crystal & space group & system & theory & remark & result \\
\hline
isolated neutral N–Cs atom pair & - & lowest-energy state found, with respect to the isolated atoms & scalar-relativistic LDA & not checked against measurements & interatomic potential at 1.1 Å 39.68 eV; interatomic potential at 1.2 Å 23.12 eV; interatomic potential at 1.3 Å 13.00 eV; interatomic potential at 1.4 Å 6.896 eV; interatomic potential at 1.5 Å 3.269 eV; interatomic potential at 1.6 Å 1.166 eV \\
ZnBr* + H* → Zn* + HBr* on the W(110) surface & - & - & RPBE//rev-vdW-DF2 & this method puts whole depositions too far uphill & reaction energy E$_{rxn}$, non-interacting separate adsorbates 1.90 eV \\
fluorinated α-Al2O3(0001), with 10.2 F per nm² & - & reaction Al* + 3 F* + 2 SiI4(g) → Al vacancy + AlFI2(g) + 2 SiFI3(g) at a top Al atom (originally bonded to 3 F and 3 O), in a rebuilt form of the surface, 1.37 nm² cell & RPBE//r2SCAN+rVV10 & r2SCAN+rVV10 missed its lab check on which materials etch; the starting site has a lower form; the surface has many rebuilt forms, and lower ones may exist & overall ΔE per removed atom 2.43 eV \\
interstitial C at the (211) twin boundary in θ-CuAl2 & - & with 1.36 solute atoms per square nanometre & PBEsol + Landauer transport & the same calculation in r2SCAN missed its lab check on pure metals' clean boundaries; may include another fault beside the boundary; may not be converged & Δγ$_{GB}$ (specific resistance change from the clean GB) 0.1 fΩ m²; specific resistance (resistance × area) 0.967 fΩ m²; mean electron reflection probability 48.8 %; Landauer–Büttiker conductance per unit area 0.5049 ×10¹⁵ S/m² \\
gas-phase dissociation Zn(NHMe) → Zn + NHMe & - & - & CCSD(T)//ωB97X-D3(BJ) & not checked against measurements & bond dissociation energy (BDE) at 0 K 0.73 eV \\
Mo(CH$_2$CHCH$_2$)(CO)* → Mo(CH$_2$CHCH$_2$)* + CO* on Mo(321) & - & - & harmonic transition-state theory on RPBE//rev-vdW-DF2 & the saddle has no imaginary mode on a rigid slab & base-10 logarithm of the forward reaction rate constant in s⁻¹ at 200 °C 5.0; base-10 logarithm of the forward reaction rate constant in s⁻¹ at 300 °C 6.4; base-10 logarithm of the forward reaction rate constant in s⁻¹ at 400 °C 7.3; log10(k$_{rev}$/s⁻¹) at 300 °C, per site at unit coverages 8.8 \\
O vacancy close to the Ge(001)/GeO$_2$ interface & - & 0.8 Å into the Ge from interface 2, Ge coordination 2 & DFT (r2SCAN) & one site in one model; not converged with the cell's size; the same calculation in HSE06 missed its lab check & U_eff (q = -1) 0.04 eV \\
fluorite-type cobalt disilicide & Fm-3m, cubic & at the r2SCAN equilibrium geometry & LAK + Boltzmann transport with a constant mean free path & the same calculation in r2SCAN missed its lab check & low-field ordinary Hall constant at 295 K (positive if hole-like) 2.24 ×10⁻¹⁰ m³/C \\